Simulation summary

We ran DFT (r2SCAN) on a neutral aluminum-site vacancy (site 5 of 5) in ordered AlAs$_{0.4}$Sb$_{0.6}$ (space group R3m) (40-atom supercell) (remark: doubtful: the moment doesn't fit the electron count, so bands are partly filled on this k-mesh) and found that its total spin magnetic moment of the cell is 1.166 Bohr magnetons and its maximum local spin moment is 0.379 Bohr magnetons.
When a neutral cesium interstitial in CsScHgF$_6$ (space group P312) (27-atom supercell) is calculated with r2SCAN+D3(BJ)-ATM, the total spin magnetic moment of the cell is 1 Bohr magnetons and the maximum local spin moment is 0.206 Bohr magnetons.
We ran DFT (r2SCAN) on a neutral Si vacancy (site 1 of 3) in Ca2CoPt3Si4 (space group P-4m2) (30-atom cell) (remark: doubtful) and found that its total spin magnetic moment of the cell is 2.614 Bohr magnetons.
When V substituting for Si (site 1 of 3) in GeSi5C5Sn (space group P3) (1 in 15) is calculated with MGGAC, the total spin magnetic moment of the cell is 0.995 Bohr magnetons and the maximum local spin moment is 1.036 Bohr magnetons.
When a neutral Cu interstitial in BaInVF6 (space group P3m1) (27-atom cell) is calculated with DFT (r2SCAN), the total spin magnetic moment of the cell is 7 Bohr magnetons and the maximum local spin moment is 1.895 Bohr magnetons.
We ran LMBJ on fluorine at the oxygen position (next to 2 Ca and 4 Sr) in ordered Sr$_{0.5}$Ca$_{0.5}$O (space group P4/mmm) (1/16 substitution) (remark: doubtful: the moment doesn't fit the electron count, so bands are partly filled on this k-mesh) and found that its total spin magnetic moment of the cell is 0.778 Bohr magnetons and its maximum local spin moment is 0.044 Bohr magnetons.
We ran optB88-vdW on indium at the silicon position in reidite (zirconium silicate) (space group I4$_1$/a) (1/10 substitution) and found that its total spin magnetic moment of the cell is 0.999 Bohr magnetons and its maximum local spin moment is 0.077 Bohr magnetons.
We ran DFT-LDA on nickel at the iron position (site 1 of 3) in W$_2$Fe$_3$Al$_2$ (space group R3m) (1/12 substitution) (remark: doubtful) and found that its total spin magnetic moment of the cell is 0.443 Bohr magnetons and its maximum local spin moment is 0.065 Bohr magnetons.
When nickel at the lithium position (3-fold site) in lithium oxide (space group Pnma) (1/32 substitution) is calculated with DFT (r2SCAN), the total spin magnetic moment of the cell is 1 Bohr magnetons and the maximum local spin moment is 0.930 Bohr magnetons.
We ran DFT (r2SCAN) on a neutral oxygen-site vacancy (3-fold site) in VNbO$_4$ (space group C2/c) (24-atom supercell) and found that its total spin magnetic moment of the cell is 8 Bohr magnetons and its maximum local spin moment is 1.837 Bohr magnetons.
We ran r2SCAN+D4 on a neutral gallium-site vacancy (site 6 of 7) in Ga$_7$P$_2$As$_2$Sb$_3$ (space group Cm) (42-atom supercell) (remark: doubtful) and found that its total spin magnetic moment of the cell is 0.333 Bohr magnetons and its maximum local spin moment is 0.061 Bohr magnetons.
We ran vdW-DF-cx on bismuth at the titanium position in TiC$_2$O$_6$ (space group P2$_1$/c) (1/4 substitution) and found that its total spin magnetic moment of the cell is 1 Bohr magnetons and its maximum local spin moment is 0.129 Bohr magnetons.